Computed values

Crystal  Symmetry  Case  Functional  Remark  Result
Cs2AgAuTe2  P-6m2  -  optB88-vdW  -  softest optical mode frequency at q = 0 (negative if unstable) 34.18 cm-1
Mn4Pd3Cu  P4/mmm  -  PBEsol  not the ground state  K_0 145 GPa
YAgSe2  C2/m  -  r2SCAN  doubtful  electron band mass 0.83 m_0
BaMg2AgIn  I4mm  -  PBEsol  without LO-TO splitting  highest phonon wavenumber at q = 0 (without LO–TO splitting) 213 cm-1
BaO  P6_3/mmc  -  r2SCAN  -  mean atomic volume 24.9 Å³ per atom
Mg2Zn4Se3S2Te  P1  -  r2SCAN  -  direction-averaged hole mass m_h (harmonic mean) 0.413 m_0; largest normal-mode wavenumber at the simulation cell's Brillouin-zone center 345.5 cm-1; ΔH_mix relative to Mg2Zn4S5Te (P3) and Mg2Zn4Se5Te (P3) 6.307 meV per atom
YCuZn  C2/m  -  r2SCAN  -  near-Fermi-level density of states (DOS, window half-width ≈ 0.2 eV) 0.604 states/eV per atom; direction-averaged ω_p 4.153 eV; ρ_0λ averaged over transport directions 14.36 10⁻¹⁶ Ω m²
ordered Mg0.25Zn0.75Cl2  C2  -  WC  doubtful: it includes the strain energy of another functional's geometry  E_f -1.33 eV per atom
Hg4ZnSe2Te3  R3m  -  LAK  doubtful: it includes the strain energy of another functional's geometry  E_f -0.12 eV per atom
In2Si2Te3S3  Cm  -  LDA  doubtful: it includes the strain energy of another functional's geometry  E_f -0.41 eV per atom
Ba2CuSi  R3m  -  r2SCAN  -  E_f -0.32 eV per atom
Nb3ZnPt4  I4/mmm  -  PBEsol  -  mean atomic volume 15.6 Å³ per atom
CaCu2Si  R-3m  -  optB88-vdW  -  near-Fermi-level density of states (DOS, window half-width ≈ 0.2 eV) 0.316 states/eV per atom; mean Fermi speed 7.023 10⁵ m/s
SrMgPt2Al  I-4m2  on the lattice of CaMgPt2Al  optPBE-vdW  without LO-TO splitting  highest phonon wavenumber at q = 0 (without LO–TO splitting) 333 cm-1
BeZn3S4  Amm2  -  SevenNet-0 (machine-learned potential)  -  E_f -0.85 eV per atom
ordered Sn2.5Ge1.5C  R3m  at 4 GPa  r²SCAN+SOC  -  mean atomic volume 22.3 Å³ per atom
LaRh2SiAs  I4mm  -  r2SCAN  -  electron-phonon resistivity at 300 K 48.4 μΩ-cm
NaAg2BiBr6  R3  -  PBEsol  -  electron band mass 1.25 m_0
HfVSi2O7  C2  at 4.5 GPa  PBEsol  -  mean atomic volume 11.2 Å³ per atom
AuLiCuPSe4  I-4  +0.5% uniaxial strain along [001]  PBEsol  -  mean atomic volume 21.8 Å³ per atom
TaIr2In  I4/mmm  -  PET-OMAD-S (machine-learned potential)  without LO-TO splitting  highest phonon wavenumber at q = 0 (without LO–TO splitting) 198 cm-1
KLiO  P4/nmm  -  TPSS  -  calculated direct band gap 2.873 eV
Cu5Ag  F-43m  -  PBEsol  -  K_0 146 GPa
SrCaAu2Ga2  P-3m1  +1.5% uniaxial strain along [1-100]  r2SCAN  without LO-TO splitting  highest phonon wavenumber at q = 0 (without LO–TO splitting) 207 cm-1